With r²SCAN+D3(BJ), we obtain for Sb substituting for Se (next to 3 W) in WMoS2Se2 (space group P3m1) (25% Sb) an a of 3.217 Å, a c-axis lattice parameter of 13.02 Å, a doped-site bond distance d_avg, averaged over the 3 nearest neighbours of 2.872 Å and a change in average atomic volume of 1.700 %.
Calculations on the (110) surface plane of VFe2Pt3 (space group P4/mmm) (d_slab = 7.6 Å) with PET-OMat-S (machine-learned potential) yield an E_surf of 2.3 J/m2.
Calculations on the point defect Bi_Ti (6-fold site) in LiScTi2O6 (space group R3) (1/8 substitution) with TM (remark: doubtful: it includes the strain energy of another functional's geometry) yield a substitution energy E_sub of 7.1 eV.
With r²SCAN, we obtain for the point defect Pt_Cu (next to 2 Al, 8 Cu and 2 Ni) in NiCu6Al (space group P4/mmm) (1/24 substitution) a substitution energy E_sub of -0.9 eV.
Calculations on PuSb (space group Fm-3m) with BLYP (remark: doubtful: it includes the strain energy of another functional's geometry) yield a formation energy per atom of -0.7 eV per atom. Experiment gives it a formation enthalpy of -150 kJ/mol (298 K).
With vdW-DF-C09, we obtain for O substituting for F (site 1 of 2) in MgMoF6 (space group C2/m) (1 in 24) (remark: doubtful: it includes the strain energy of another functional's geometry) a substitution energy E_sub of 0.2 eV.
Calculations on ZrPd2Au (space group I4/mmm) with r²SCAN yield an a of 4.058 Å and a c-axis lattice parameter of 8.119 Å.
Calculations on the (11-20) surface plane of Ba2AuO2I (space group R-3m) (d_slab = 4.3 Å) with BEEF-vdW yield an EA of 2.1 eV.
Calculations on Mn2Pt3Ni5 (space group P4/mmm) with MS-B86bl yield a DOS near EF (about ±0.4 eV) of 0.932 states/eV per atom, an electron spin polarization in an energy window around EF of -22.72 % and a maximum local spin moment of 3.578 μB.
Calculations on the (101) surface plane of Ta5Ga3 (space group I4/mcm) (d_slab = 11.3 Å) with PET-OMat-S (machine-learned potential) yield an E_surf of 2.1 J/m2.
With PBEsol+D3(BJ), we obtain for the (100) surface plane of ordered Mg0.8Zn0.2In (space group P-1) (d_slab = 10.1 Å) (remark: doubtful: it includes the strain energy of another functional's geometry) an E_surf of 1.0 J/m2.
With r²SCAN, we obtain for Nb2NiSi2 (space group C2/m) a DOS near EF (about ±0.4 eV) of 0.316 states/eV per atom, a shear modulus (VRH average) of 136.2 GPa, a polycrystalline Young's modulus (Hill) of 337.5 GPa, a νH of 0.239, a polycrystalline longitudinal elastic wave velocity vl of 7.495 km s⁻¹ and a shear sound speed (polycrystalline) of 4.391 km s⁻¹.
With r²SCAN, we obtain for a (10-10) thin film of TiPdIn (thickness ≈ 8 Å) a work function Φ of 4.8 eV.
Calculations on the (001) surface plane of HfTa5Mo6 (space group Immm) (d_slab = 6.8 Å) with HSE (remark: doubtful: it includes the strain energy of another functional's geometry) yield an E_surf of 3.0 J/m2.
Calculations on the neutral point defect Va_Ge (4-fold site) in Ca2Zn4AlGe3 (space group P-4m2) (40-atom supercell, elemental reference states) with r²SCAN+SOC (remark: doubtful: it includes the strain energy of another functional's geometry) yield an E_f of 1.2 eV.
With r²SCAN, we obtain for the neutral point defect Va_H in a sheet of H3OBr (35 atoms/cell) a total magnetization of the cell of 1 μB and a maximum local spin moment of 0.410 μB.
With r²SCAN, we obtain for ZrTa2WC4 (space group I-4m2) an a of 4.494 Å and a c-axis lattice parameter of 8.954 Å.
Calculations on the neutral point defect Va_S in a sheet of In2S2Se (35 atoms/cell) with GGA-PBEsol yield a calculated largest energy gap near the Fermi level of 0.753 eV and a calculated energy separation between the highest filled and lowest empty states of 0.000 eV.
With r²SCAN, we obtain for a neutral O interstitial in ScPd6Sb (space group P4/mmm) (32-atom cell) a DOS near EF (about ±0.4 eV) of 0.403 states/eV per atom.
With HSE, we obtain for the point defect Cd_Sn in Zr5Sn3P (space group P6_3/mcm) (1/12 substitution) a substitution energy E_sub of 1.7 eV.
With WC, we obtain for Si substituting for O (3-fold site) in HfO2 (space group Pca21) (1 in 16) (remark: doubtful) a calculated largest energy gap near the Fermi level of 1.752 eV. Experiment gives undoped HfO2 (amorphous) a band gap of 5.7 eV (electron energy loss spectroscopy).
With optB86b-vdW, we obtain for Ti7VSi8 (space group Pmmm) a DOS near EF (about ±0.4 eV) of 0.635 states/eV per atom.
Calculations on LiGaO2 (space group I-42d) with r²SCAN yield a formation energy per atom of -2.2 eV per atom.
With r²SCAN, we obtain for LiPoO2Br (space group P2_1/m) a formation energy per atom of -1.4 eV per atom.
Calculations on LiC2HO2 (space group P-1) with HSE yield a calculated band gap Eg of 4.6 eV.
With HSE, we obtain for the (001) surface plane of CdSe (space group P4_2/mnm) (d_slab = 6.5 Å) a valence band maximum below the vacuum level of 6.1 eV. As measured, CdSe (wurtzite, P63mc) has an ionisation energy of 6.62 eV (photothreshold).
Calculations on the point defect Ni_Ru (site 2 of 2) in Ru2Rh3Co5 (space group P3m1) (16.7% Ni-doped) with r²SCAN yield an a of 2.623 Å, a c-axis lattice parameter of 20.71 Å, a doped-site bond distance d_avg, averaged over the 12 nearest neighbours of 2.593 Å and a change in average atomic volume of -0.945 %.
Calculations on the (001) surface of CsF2 (space group I4/mmm) (17.8 Å film) with HSE (remark: doubtful: it includes the strain energy of another functional's geometry) yield an E_surf of 0.0 J/m2.
With HSE, we obtain for the (100) surface plane of ZrTi4Ir (space group C2/m) (d_slab = 8.1 Å) (remark: doubtful: it includes the strain energy of another functional's geometry) an E_surf of 2.4 J/m2.
Calculations on the (11-20) surface plane of Nb2Mo3 (space group R-3m) (d_slab = 9.0 Å) with r²SCAN+rVV10 yield a work function Φ of 4.5 eV.
With HSE, we obtain for BeLa3AlS7 (space group P6_3) a calculated largest energy gap near the Fermi level of 3.009 eV and a calculated energy separation between the highest filled and lowest empty states of 3.009 eV.
Calculations on the (10-10) surface plane of KBiS2 (space group P-3m1) (d_slab = 14.0 Å) with GGA-PBEsol yield an EA of 3.6 eV.